crystal & symmetry & functional & avg. NN distance at the Ca site (13 neighbors) [angstrom] \\
\hline
Al7 Ca2 Cd1 Ir2 & P2/m, #10 & r2SCAN meta-GGA & 3.282 \\